Calculated properties

- SiH4* dissociation into SiH3* + H* on the Mo(110) surface at an acac coverage of 1.7 nm⁻², 1.75 nm² cell, acac: acetylacetonate: harmonic transition-state theory on rev-vdW-DF2 (remark: this method missed its lab check on clean surfaces' barriers; the search may have missed a lower arrangement of the layer; no saddle, as the path falls straight to the products) log10 of the reaction probability per collision from the gas (300 °C, if the layer doesn't block it) 0.0
- the reaction Ru(CH3)Cp(CO)2* → Ru(CH2)Cp(CO)2* + H* on Ru(0001) precovered with 6.3 CH3 per nm², 1.59 nm² cell: harmonic transition-state theory on r2SCAN+rVV10//rev-vdW-DF2 (remark: the same calculation in rev-vdW-DF2 missed its lab check on clean surfaces' barriers; the barrier may be too high, as the path starts above the reactants' lowest state; the layer rearranges into a higher form than its reference, and a lower one may exist; the search may have missed a lower arrangement of the layer; any barrier to entering the layer is left out; may be too fast, as any rise to the separated fragments isn't counted) log10 of the reaction probability per collision from the gas (300 °C, if the layer doesn't block it) 0.0